Computed values

We ran DFT-r2SCAN on Ag on Zn's site in MgZn3Se4 in P-43m (an ordered alloy) (remark: this charge state isn't settled) and found that its distance from the Ag atom to its nearest neighbour, Se (charge +1) is 2.57 Å and its displacement of the Ag atom from the lattice site (charge +1) is 0.05 Å.